Computed values

When Ra₂BrCl₃ (space group P4̄m2) is calculated with r²SCAN+rVV10, the energy separation ΔE to the next valence band is 0.00 eV.